First-principles data

crystal, system, functional, remark, Rh SIA migration energy along [-101] [eV], Rh SIA migration energy along [1-21] [eV]
Rh self-diffusion along the coincidence interface of Rh(111) with Si-terminated 3C-SiC(111), "near-coincidence 4:3 cell, rotated through 30°, SiC layer under 0.7% and 0.7% in-plane strain", DFT (r2SCAN), this method missed its lab check; an idealized interface; may depend on the cell's width, 1.22, 1.22